Calculated properties

We ran rev-vdW-DF2 on r2SCAN+rVV10 geometries on single Sc atom on freestanding 1T-HfSe$_2$ monolayer with two Se vacancies at nearest sites on opposite faces (remark: the same calculation in r2SCAN+rVV10 missed its lab check; the empty opening is metastable) and found that its binding energy at the most stable site, relative to the free atom (positive = bound) is 4.09 eV and its energy of the lowest-energy site referenced to the adatom on the pristine sheet is 0.06 eV.
When Co transport along the coincidence interface of Ru(0001) with TiN(111), Ti-terminated (matched at 16:13 surface cells, rotated by 13.9°, TiN strained by 0.3% and 0.3%) is calculated with RPBE (remark: the same calculation in r2SCAN missed its lab check; an idealized interface), the energy difference between substitutional Co and the most stable state of Co there is 0.00 eV, the relative energy of the substitutional Co–vacancy pair on Ru sites, referenced to the most stable Co state there is 1.63 eV and the energy of the Co interstitial/interstitialcy relative to the lowest-energy Co configuration there is 2.66 eV.
When a cerium dopant on an aluminum site in Al$_3$YN$_4$ (space group #8) (an ordered alloy, on the 2a site with 4 N neighbours at a mean 1.96 Å) is calculated with DD-RSH-CAM (remark: less sure for a partly filled d or f shell; not checked against measurements), the (+/0) defect level above the top of the valence band is 2.09 eV and the (+/0) defect level below the bottom of the conduction band is 2.17 eV.
When a complex of a zirconium dopant on a hafnium site and a zirconium dopant on a hafnium site in m-HfO$_2$ (charge -1, spin 1/2, about C1 symmetry, nucleus: O with 2 Hf at 2.00 to 2.10 Å and 1 Zr at 2.09 Å, 2.09 Å from the atom with the most spin) is calculated with HSE, the principal component of A(¹⁷O) with the smallest absolute value is 1.73 MHz, the ¹⁷O A-tensor eigenvalue of intermediate magnitude is 1.96 MHz, the largest-magnitude principal value of the ¹⁷O hyperfine tensor is -8.90 MHz and the core correction A$_{1c}$ to the ¹⁷O Fermi-contact hyperfine coupling is 2.12 MHz.
We ran TASK on the oxygen vacancy (V_O) close to the interface of ZnO(11$\bar{2}$0) with amorphous Al$_2$O$_3$ (0.5 Å into the ZnO from interface 1) (remark: one site in one model; a metastable level in HSE06; the same calculation in HSE06 missed its lab check) and found that its E(+2/+1) − E$_V$, with E$_V$ of ZnO is 1.45 eV and its E(+1/0) − E$_V$, with E$_V$ of ZnO is 0.94 eV.
When the reaction Al(C2H5)3* → Al(C2H5)2* + C2H5* on Al-terminated γ-TiAl(110) precovered with 6.6 I per nm² (1.37 nm² cell) is calculated with RPBE//rev-vdW-DF2 (remark: the surface itself rearranges; may include a further rebuilding of the surface; only an estimate, as no saddle converged; it binds differently on the clean surface), the ΔE$_{TS}$ relative to the clean surface (gas-phase reference for both) is 2.34 eV.
When an O atom (bonded to 1 S at 1.50 Å and 1 Zn at 2.04 Å with an angle of 128°; bonded to the added S; 1.5 Å into the amorphous InGa3Zn2O8 from the interface) at an O vacancy with added S (charge +6; 0.3 Å into the amorphous InGa3Zn2O8 from the interface) in a stack of amorphous InGa$_3$Zn$_2$O$_8$ capped with amorphous Al$_2$O$_3$ is calculated with PBEsol ΔSCF on HSE06 geometries (remark: atoms' shifts narrowly missed their lab check; one small model of the interface; includes a wider rearrangement of the stack; an unsure alignment; atoms move off their sites; the passivant doesn't stay bonded at the defect), the O 1s chemical shift relative to the same atom in the absence of the defect is 2.50 eV, the initial-state contribution to the O 1s core-level shift relative to the same atom without the defect is 2.26 eV and the final-state term of ΔE$_B$(O 1s) relative to the same atom in the defect-free model is 0.24 eV.
We ran harmonic transition-state theory on r2SCAN+rVV10//rev-vdW-DF2 on decomposition of adsorbed CHCHCHCHC to adsorbed CHCHCHC and adsorbed CH on the Pt(111) surface (remark: the same calculation in rev-vdW-DF2 missed its lab check on barriers) and found that its lg(k$_{fwd}$/s⁻¹) at 200 °C is -0.2, its lg(k$_{fwd}$/s⁻¹) at 300 °C is 2.2, its lg(k$_{fwd}$/s⁻¹) at 400 °C is 3.9 and its log10 of the reverse rate constant in s⁻¹ at 300 °C, per site at unit coverages is 1.3.
We ran r²SCAN on a mercury dopant on a titanium site in tetragonal TiSrO$_3$ (space group #140) (net spin 1 μB at charge -1 and 0 μB at charge -2) (remark: one charge is never the lowest (negative U); depends on the cell's size; may include a distortion of the host itself; such energies were too low in their lab check) and found that its photon energy of vertical emission on electron capture at charge -1, if radiative is 0.79 eV and its vertical absorption energy for exciting a valence band electron to the defect at charge -1 is 1.52 eV.
We ran G0W0@ωB97X-D3(BJ)//ωB97X-D3(BJ) on gaseous [InBr3]2 (name: indium tribromide dimer) (remark: not checked against measurements) and found that its binding energy of occupied level 2, counted from the highest, with levels of like energy grouped is 11.2 eV, its binding energy of occupied level 3, counted from the highest, with levels of like energy grouped is 11.4 eV, its binding energy of occupied level 4, counted from the highest, with levels of like energy grouped is 12.1 eV, its binding energy of occupied level 5, counted from the highest, with levels of like energy grouped is 12.2 eV, its binding energy of occupied level 6, counted from the highest, with levels of like energy grouped is 12.9 eV and its binding energy of occupied level 7, counted from the highest, with levels of like energy grouped is 13.0 eV.
When a Cl atom (bonded to Si) of intact adsorbed SiH3Cl on bare TiN(100) surface (coverage 0.86 per nm²) is calculated with r2SCAN on r2SCAN+rVV10 geometries (remark: at best metastable, as a reacted form is lower; the hole is probably overscreened in this small cell; a charge-transfer final state, so the main line may lie higher), the Q$_{Bader}$ of Cl (final state, incl. core-hole charge) is -0.04 e and the extra electrons in the adsorbate's Bader volumes with the core hole relative to the ground state (overestimate of charge transfer) is 0.41.
We ran binary-encounter-Bethe (BEB) theory on G0W0 levels//ωB97X-D3(BJ) on gaseous HfH2 (name: hafnium dihydride) (remark: not checked against measurements; spin-contaminated) and found that its total ionisation cross section σ$_{ion}$ for 8 eV electrons is 0.337 Å², its total ionisation cross section σ$_{ion}$ for 10 eV electrons is 1.08 Å², its total ionisation cross section σ$_{ion}$ for 12 eV electrons is 2.03 Å², its total ionisation cross section σ$_{ion}$ for 15 eV electrons is 3.58 Å², its total ionisation cross section σ$_{ion}$ for 20 eV electrons is 5.34 Å² and its total ionisation cross section σ$_{ion}$ for 30 eV electrons is 6.94 Å².
We ran r2SCAN+rVV10 on pyridine adsorbed on bare Ni(100) (coverage 1.04 per nm², intact) and found that its net charge of the adsorbed species by Bader partitioning is -0.53 e, its adsorption-induced work function change is -0.78 eV and its size of the Hirshfeld-partitioned spin moment on the adsorbed species is 0.22 μB.
We ran rev-vdW-DF2 on SiFN(CH$_3$)$_2$(ads) on the mixed Si–Ti termination of C54-TiSi$_2$(131) (unit cell edges a < b < c) and found that its minimum bond length from adsorbed-species nitrogen to surface titanium is 2.29 Å, its shortest bond between an Si atom of the adsorbate and an Si atom of the surface is 2.36 Å, its minimum bond length from adsorbed-species silicon to surface titanium is 2.72 Å, its minimum bond length from adsorbed-species fluorine to surface titanium is 2.31 Å, its C-N bond length of the adsorbed species is 1.48 Å and its N-Si bond length of the adsorbed species is 1.83 Å.
When a surface Al atom (bonded to 3 N, and to Cl of the adsorbate; 1.5 Å below the adsorbate-free surface's top heavy atom) beside reacted BCl3 (split into BCl2F (with F from the slab, with no bond to the surface) and Cl (on Al)) on AlN(10-10), with one F on each top Al and one H on each top N (coverage 1.08 per nm²) is calculated with r2SCAN ΔSCF on r2SCAN+rVV10 geometries (remark: its lab check passed, but had no case like this; its calibration, in a metal, may not carry over; other products may be lower), the E$_B$(Al 2p3/2) (adsorbate-free surface E$_{vac}$ = 0, calibrated to one experimental line) is 80.36 eV.
When a Pca2_1 Hf$_{0.5}$Zr$_{0.5}$O$_2$(111) ferroelectric capacitor with Ir(111) electrodes under short-circuit boundary conditions (6 cation planes thick, ordered alloy, fcc Ir strained to fit the film, abrupt single-domain model, polarization counted from cubic fluorite, with 1/2 O added for each outermost cation at its top interface) is calculated with TASK on r2SCAN+rVV10 geometries (remark: not checked against measurements; such voltages were far off in lab checks, mostly with the wrong sign), the built-in voltage (Φ$_{Bn}$,top − Φ$_{Bn}$,bottom)/q at D = 0 is 0.63 V.
We ran HISS on a complex of a sulfur dopant on a carbon site and an interstitial nitrogen atom in 4H-SiC (on the hexagonal site of C, net spin 0 μB at charge +1 and 1 μB at charge 0, in a metastable form at charge 0) (remark: one charge is never the lowest (negative U); this method missed its lab check) and found that its (+/0) defect level above the top of the valence band is 3.36 eV and its (+/0) defect level below the bottom of the conduction band is 0.32 eV.
We ran optB88-vdW on rev-vdW-DF2 geometries on an ordered monolayer of the carboxylic acid C7H6O2 (R-COOH → RCOO* + ½ H2, R = phenyl) on bare TiC(100) surface (3.57 molecules per nm², 1 per cell) (remark: this kind of calculation missed its lab check; such changes were mostly too negative; noisy by about 0.05 eV) and found that its work function change upon coating is -0.75 eV.
We ran rev-vdW-DF2 on an ordered monolayer of the carboxylic acid C7H6O2 (R-COOH → RCOO* + ½ H2, R = phenyl) on Al(111) (clean surface) (4.15 molecules per nm², 2 per cell) (remark: not checked against measurements; a thicker slab binds a little more weakly) and found that its SAM formation energy per molecule vs the unfunctionalized surface and gas-phase precursor (negative if exothermic) is -2.14 eV and its reaction energy per unit area relative to the uncoated surface and gas-phase molecules (negative = favorable) is -8.9 eV/nm².
We ran r2SCAN+rVV10 on a shorted capacitor of polar (Pca21) Hf0.5Zr0.5O2 (001) between TaC(110) electrodes (8 cation planes thick, ordered alloy, rock-salt TaC strained to fit the film, abrupt single-domain model, polarization counted from cubic fluorite, at the interface that the polarization points away from) (remark: not checked against measurements; the film reconstructed here) and found that its Hf(film)–C(electrode) contacts per unit interface area is 3.8 per nm², its shortest Hf(film)–C(electrode) distance is 2.54 Å, its average Hf(film)–C(electrode) bond length is 2.71 Å, its Zr(film)–Ta(electrode) contacts per unit interface area is 11.4 per nm², its shortest Zr(film)–Ta(electrode) distance is 2.97 Å and its average Zr(film)–Ta(electrode) bond length is 3.43 Å.
We ran rev-vdW-DF2//r2SCAN+rVV10 on MoCl$_5$ adsorbate on Si(110) with a complete Si–H termination layer (coverage 0.80 per nm², intact) (remark: not checked against measurements; the gap nearly closes, so it's sensitive to the cell and method) and found that its E$_{ad}$ (negative values indicate attraction to the surface) is -0.53 eV.
When a silver dopant on a silicon site in α-quartz SiO$_2$ (net spin 1 μB at charge -2 and 0 μB at charge -3, in a metastable form at charge -3) is calculated with HISS (remark: an unsure charge correction), the generalized coordinate change ΔQ, charge states -2/-3 is 7.78 amu^½ Å and the max. atomic displacement, -2/-3 is 0.76 Å.
When the gas-phase dissociative electron attachment e⁻ + Cu(acac)(NH3) → Cu(NH3)⁻ (as loosely held pieces) + acac (acac: acetylacetonato) is calculated with r2SCAN-D4//ωB97X-D3(BJ) (remark: not checked against measurements), the 0 K thermochemical threshold energy is 3.29 eV.
When the reaction 1/2 I2(g) → I(surface) on initially bare W(110), after adsorbing 4.7 I per nm² (0.85 nm² cell) is calculated with rev-vdW-DF2//r2SCAN+rVV10 (remark: r2SCAN+rVV10 missed its lab check), the average ΔE of reaction over the coverage range from zero to the present coverage is -2.48 eV and the average reaction energy from 3.5 per nm² to this coverage is -2.49 eV.